DFT results

PET-OMAD-S (machine-learned potential) predicts that Cd₃SnS₃Te (Amm2, #38) has a formation enthalpy of -0.41 eV atom⁻¹.